First-principles data

We ran optB86b-vdW on trigonal GST-225 and found that its density is 6.31 g/cm³ and its energy above competing phases is 5 meV/atom. When it is measured, the density is 6.441 g/cm³ (trigonal, X-ray density).
When Sc₃ZrC₃ [Amm2, no. 38] is calculated with r²SCAN+rVV10, from the Fermi surface, the mean plasma frequency is 2.14 eV.
When KTlSe [P4/nmm, no. 129] is calculated with hybrid DFT (HSE06), the computed least direct gap is 2.25 eV.
When Na₂ZnH₄ [I4/mmm, no. 139] is calculated with the Bethe-Salpeter equation (on r²SCAN's bands), the binding energy of the lowest singlet exciton by the Bethe-Salpeter equation is 0.324 eV, the separation of the lowest singlet from the first that isn't dark is 0.000 meV and the height of the lowest singlet exciton above the lowest triplet is 407.4 meV.
When BaZn₅ [P6/mmm, no. 191] is calculated with DFT (r2SCAN), the volume is 20 Å³/atom.
When dibarium titanate (Ba₂TiO₄) [Fmm2, no. 42] is calculated with DFT (r2SCAN), the magnetic moment is 0.0 μB/atom.
When ScSeBr [P21/m] is calculated with HSE06+D3, the magnetic moment is 0.0 μB/atom.
When Zr₃InB [Pm-3m, no. 221] is calculated with DFT (r2SCAN), the energy above competing phases is 39 meV/atom and the states at Fermi level is 0.55 per eV per atom.